Simulation summary

According to r²SCAN+rVV10, rhombohedral Cu$_6$HfTaTe$_7$I [R3m] has a G of 23 GPa and a modulus of elasticity in tension of 56 GPa. At the r2SCAN meta-GGA level, monoclinic Cs$_4$KSiBiAs$_2$ [P2$_1$/m] (temperature: 300) shows a largest eigenvalue of κ$_{lat}$ (r2SCAN, phonon BTE, T = 300 K) of 0.33 W/(m K), a direction-averaged phonon thermal conductivity of the isotopically pure crystal at 300 K from the Boltzmann transport equation with r2SCAN of 0.25 W/(m K), a r2SCAN BTE 4ph share of heat-carrying phonon scattering at T = 300 K of 20.0 %, a Λ at κ$_{cum}$/κ$_L$ = 0.5 (r2SCAN phonon BTE, 300 K) of 7.3 nm, a lattice contribution to the thermal conductivity along a at 300 K (Boltzmann transport, r2SCAN functional) of 0.18 W/(m K) and a lattice thermal conductivity along the b axis at 300 K (BTE, r2SCAN) of 0.33 W/(m K). According to r2SCAN meta-GGA, monoclinic ordered MgSiAs$_{1.5}$P$_{0.5}$ [C2] has a formation energy of -0.45 eV atom⁻¹. According to r2SCAN meta-GGA, Sr2La [P4/nmm] (spin-orbit: if heavy) has a r2SCAN logarithmically averaged phonon energy ħω_log, with the spin-orbit coupling correction if any of 5.9 meV, a clean-limit λ$_L$ (r2SCAN, SOC-corrected where applicable) of 107 nm, a clean-limit coherence length (r2SCAN, with any SOC correction) of 515 nm and a λ × mean-squared phonon energy from r2SCAN (SOC correction included, if any) of 26 meV². At the linear response in r²SCAN level, orthorhombic LaNi$_5$Ge$_2$ [Immm] shows an electron-phonon coupling constant λ of 0.30. According to r²SCAN+U+rVV10, rhombohedral AlMoF$_6$ [R32] has a G of 40 GPa and a modulus of elasticity in tension of 94 GPa. According to HSE06 hybrid DFT, rhombohedral Ag$_2$Pb$_2$Te$_2$S [R$\bar{3}$m] has a calculated band gap of 1.01 eV. At the r2SCAN meta-GGA level, cubic Gd$_2$Po$_2$O$_7$ [Fd$\bar{3}$m] shows a crystal density of 8.58 g cm⁻³, a decomposition energy ΔE$_d$ (compound minus competing phases) of 62 meV per atom and a cohesive energy of 5.17 eV atom⁻¹. According to HSEsol, cinnabar-type HgSe has a high-frequency dielectric constant of 9.41, a lowest zone-center optical phonon frequency of 24 cm⁻¹ and a top of the phonon spectrum at Γ with the LO–TO correction applied of 240 cm⁻¹. In experiments on HgSe (F-43m), the electronic permittivity is 12. At the Meep, on r²SCAN with the gap of HSE06 level, tetragonal RbInTe$_2$ [I4/mcm] (gap: HSE06, wavelength: 248, period: 100, width: 30, height: 150) shows a 248 nm extinction ratio as a wire-grid polarizer of 37.3 dB and an optical transmission through the wire-grid polarizer (WGP) at 248 nm of 42 %. According to Boltzmann equation in r²SCAN+U, orthorhombic BaCr$_2$Si$_2$O$_7$ [Pnma] (temperature: 600) (remark: without scattering by spins) has a r2SCAN+U direction-averaged lattice thermal conductivity κ$_L$ at 600 K of 1.62 W/(m K), a r2SCAN+U BTE phonon thermal conductivity κ$_{ph}$ in the direction of poorest heat conduction at 600 K of 1.12 W/(m K) and a lattice thermal conductivity anisotropy κ$_{max}$/κ$_{min}$ at 600 K (r2SCAN+U, BTE) of 1.82. According to HSE06 hybrid DFT, rhombohedral BeBON [R3m] (temperature: 300, grain: 20) has a BTE-predicted c-direction phonon thermal conductivity κ$_{ph}$ at 300 K in HSE06 of 301.12 W/(m K). According to HSE06 with spin-orbit coupling where it matters, at 300 K, rhombohedral BeSi$_4$C$_4$ [R3m] has a hole density-of-states effective mass (HSE06) of 1.73 m_0. According to r²SCAN+rVV10, the (1 2 1) tetragonal MgAl$_2$SiAs$_4$ surface [I$\bar{4}$] has a surface formation energy of 0.95 J/m2. According to r2SCAN meta-GGA, orthorhombic HfMnB$_4$ [Cmmm] has a cell volume per atom of 8.8 A^3/atom. According to HSE06 hybrid DFT, trigonal Na$_3$In$_2$Hf$_4$N$_8$F [P$\bar{3}$m1] (temperature: 300) has a BTE-predicted c-direction phonon thermal conductivity κ$_{ph}$ at 300 K in HSE06 of 2.02 W/(m K).